formula  space group  case  method  remark  result
CaAlGe  P-6m2, no. 187  on the lattice of BaAlGe  PBEsol  -  density of states within about 0.2 eV of the Fermi energy 0.456 states/eV per atom; Fermi velocity averaged over the Fermi surface 6.193 10⁵ m/s
copper(I) telluride  P2<sub>1</sub>/c, no. 14  -  rVV10  -  Voigt–Reuss–Hill shear modulus 22.00 GPa; VRH Young's modulus 59.14 GPa; structural energy difference relative to the C2/m form 62.03 meV/atom; ν (Hill average) 0.344; polycrystalline longitudinal sound velocity 3.517 km/s; polycrystalline transverse sound velocity 1.714 km/s
Al<sub>2</sub>BiSbO<sub>8</sub>  Immm, no. 71  -  HSE06  -  calculated electronic band gap 2.08 eV
GdTlS<sub>2</sub>  R-3m, no. 166  -  HSE06  -  calculated electronic band gap 2.14 eV
Fe<sub>6</sub>Ga<sub>2</sub>Al  C2/m, no. 12  -  r2SCAN  -  a 4.495 angstrom; b 13.13 angstrom; c-axis length 4.319 angstrom; crystal density 7.383 g/cm^3; mean NN distance 2.477 angstrom; lattice parameter β (conventional cell) 117.7 deg
γ-lead tetragermanate  -  -  PBEsol  doubtful  orientationally averaged effective hole mass (harmonic average) 2.970 mₑ
ScBi<sub>2</sub>Sb  Cmc2<sub>1</sub>, no. 36  -  HSE06  -  calculated electronic band gap 0.00 eV
chalcopyrite MgSiAs2  I-42d  -  r2SCAN  -  volume 23.4 Å³ per atom